Computed values

We ran HSE12s on a neutral vacancy on the Ga sublattice (V_Ga) in a sheet of GaSF (48-atom simulation cell) (remark: doubtful) and found that its electron affinity is 5.8 eV.
When the (110) KHSeO3 surface (#2) (10.0-Å-thick slab) is calculated with DFT (PBEsol), the electron affinity is 2.3 eV.
When a (010) film of MgCdZnTe3 (about 9 Å thick (on the ordered crystal's own axes), with Se for the outermost Te) is calculated with vdW-DF-C09, the electron affinity is 3.8 eV.
When the (010) BaV2O6 surface (#12) (3.7-Å-thick slab) is calculated with MS0, the electron affinity is 4.1 eV.
We ran DFT (LDA) on a 2D sheet of Ge4SSe3 (#36) (1-layer) and found that its electron affinity is 3.7 eV.
When the (100) orthorhombic BiF3 surface (6.5-Å-thick slab) is calculated with r2SCAN+D4, the electron affinity is 2.6 eV.
We ran hybrid DFT (HSE06) on the (100) YInV2O8 surface (#119) (10.5-Å-thick slab) and found that its electron affinity is 4.2 eV.
We ran DFT (r2SCAN) on the (10-11) LaBiO3 surface (#148) (10.2-Å-thick slab) and found that its electron affinity is 2.8 eV.
When the (11-20) Ga4AlP3As2 surface (#160) (5.9-Å-thick slab) is calculated with DFT (r2SCAN), the electron affinity is 4.9 eV.
We ran DFT (PBEsol) on the (010) NaAgN2O4 surface (#43) (8.3-Å-thick slab) and found that its electron affinity is 4.1 eV.
We ran DFT (LDA) on the (11-20) Cs2Rb2HgBi2 surface (#166) (12.7-Å-thick slab) and found that its electron affinity is 2.6 eV.
We ran DFT (LDA) on a 2D sheet of MgCdI4 (#10) (2-layer-thick film) and found that its electron affinity is 4.1 eV.
When the (10-10) MgCdZnS3 surface (#186) (10.3-Å-thick slab) is calculated with DFT (r2SCAN), the electron affinity is 4.1 eV.
We ran vdW-DF-cx on the (11-20) BaZrP2 surface (#166) (3.9-Å-thick slab) and found that its electron affinity is 2.6 eV.
We ran DFT (r2SCAN) on the (100) UOS surface (#129) (5.6-Å-thick slab) and found that its electron affinity is 4.3 eV.
When a 2D sheet of Hf2ZrSe6 (#12) (1-layer) is calculated with rev-vdW-DF2, the electron affinity is 5.2 eV.
When the (110) β-BaZrF6 surface (6.3-Å-thick slab) is calculated with DFT (r2SCAN), the electron affinity is 1.5 eV.
We ran DFT (PBEsol) on the (001) Tl2ZrBr6 surface (#12) (12.2-Å-thick slab) and found that its electron affinity is 4.0 eV.
We ran DFT (r2SCAN) on a 2D sheet of ZrPtSe2Te2 (#8) (2-layer-thick film) (remark: doubtful) and found that its electron affinity is 4.9 eV.
When the (010) Sr2HgAsSb surface (#36) (16.7-Å-thick slab) is calculated with hybrid DFT (HSE06), the electron affinity is 2.2 eV.
When the (101) Rb2OsO4 surface (#121) (15.2-Å-thick slab) is calculated with sX-LDA, the electron affinity is 3.0 eV.
We ran BEEF-vdW on the (100) surface of NiSeO3 (Pnma) (11.7 Å film) (remark: not the ground state) and found that its electron affinity is 6.4 eV.
We ran DFT (r2SCAN) on a 2D sheet of TaGaOCl4 (#5) (2-layer-thick film) and found that its electron affinity is 5.0 eV.
When Ga-site Al (Al_Ga) (site 3 of 3) in a sheet of InGa3Se4 (1 of 12 replaced) is calculated with HISS, the electron affinity is 3.7 eV.